Compound  System  Functional  Remark  Energy (enthalpy) relative to AbBcBbA BcCaCcB stacking [meV per unit cell]  Vertical distance between the nearest atomic planes of adjacent layers [Å]
parallel bilayer of MoSi2N4 midway between AbBcBbA BcCaCcB and AbBcBbA CaAbAaC stacking  under a vertical pressure of 4 GPa, sites lettered from the bottom, anions in capitals  rev-vdW-DF2  not checked against measurements  25.17  2.794